SbAsS2F2 [Pmn2_1] was studied in LDA, where its CBM effective mass equals 0.47 m0. BeAg2PbS4 [I-4] was studied in r2SCAN, where its CBM effective mass equals 0.12 m0. Al4NPAs2 [I-4] was studied in PBEsol, where its CBM effective mass equals 0.21 m0. HgZn2Se3 [C2] was studied in LDA, where its CBM effective mass equals 0.15 m0. CsIrSe2 [R3m] was studied in MGGAC, where its CBM effective mass equals 0.45 m0. Cs2H2SSe [Pm] was studied in rMGGAC, where its CBM effective mass equals 0.58 m0. Ca3AsBrCl2 [P4/mmm] was studied in GAM, where its CBM effective mass equals 0.46 m0. Within TASK, ZrCoAs [F-43m] (remark: doubtful) is found to have a CBM effective mass of 2.14 m0. MgHfF6 [C2/m] was studied in r2SCAN+D3(BJ)-ATM, where its CBM effective mass equals 0.60 m0. CdBeZn2S4 [R3m] was studied in r2SCAN, where its CBM effective mass equals 0.22 m0. Ag2ZnBr4 [I-4] was studied in r2SCAN+SOC, where its CBM effective mass equals 0.29 m0. bismuth niobate [I4_1/a] was studied in r2SCAN, where its CBM effective mass equals 1.01 m0.